Computed values

| Formula | Space group | System | Theory | Remark | Result |
|---|---|---|---|---|---|
| SrAgGe$_{3}$ | I4mm | - | BEEF-vdW | - | density of electronic states g(E) within roughly 0.2 eV on either side of the Fermi level 0.321 states/eV per atom |
| Ga$_{4}$Al$_{2}$N$_{5}$Sb | Cm | - | TASK | - | calculated energy band gap 0.00 eV |
| LuCuO2 | R-3m | - | r2SCAN | doubtful | reciprocal of the direction-averaged inverse hole effective mass 2.253 m_0 |
| Pt$_{2}$CoNiAl$_{6}$ | Pm | - | r2SCAN | - | unit-cell parameter a 5.055 angstrom; b 4.096 angstrom; lattice parameter c 7.102 angstrom; ρ 7.563 g/cm3; average nearest-neighbor distance 2.438 angstrom; cell angle beta (conventional cell) 90.11 ° |
| In$_{2}$GaP$_{3}$ | Immm | - | PBEsol | - | density of electronic states g(E) within roughly 0.2 eV on either side of the Fermi level 0.531 states/eV per atom |
| KCd$_{2}$Hg$_{2}$P$_{3}$ | R$\bar{3}$m | - | r2SCAN | - | atomic volume 25.0 A^3/atom |
| xenon(II) chloride | I4/mmm | - | HSE06+D3 | - | atomic volume 51.0 A^3/atom |
| CrWB$_{8}$ | Pmn2$_{1}$ | at 8 gigapascals | r2SCAN | - | unit-cell parameter a 2.893 angstrom; b 11.16 angstrom; lattice parameter c 4.809 angstrom; ρ 6.894 g/cm3; average nearest-neighbor distance 1.819 angstrom; shortest B nearest-neighbour distance 1.705 angstrom |
| LuLi$_{4}$ | I4/m | - | BEEF-vdW | - | density of electronic states g(E) within roughly 0.2 eV on either side of the Fermi level 0.631 states/eV per atom |
| Mo$_{5}$Cr$_{3}$ | P4/mmm | - | PET-OMat-S (machine-learned potential) | - | elastic stiffness coefficient c$_{44}$ 81.40 GPa; isotropic Poisson ratio (VRH) 0.315; polycrystalline P-wave velocity 6.298 km s⁻¹; isotropic aggregate V$_{S}$ 3.273 km s⁻¹; θ$_{D}$^el 449.7 K |
| HfSn$_{3}$O$_{8}$ | P2 | at 3 gigapascals | HSE06@PBE | - | calculated lowest direct bandgap 4.291 eV |
| SnSi$_{3}$O$_{8}$ | C2 | (001)-plane biaxial strain: +4.5% | PBEsol | - | mean in-plane stress (negative in compression) 1.426 GPa |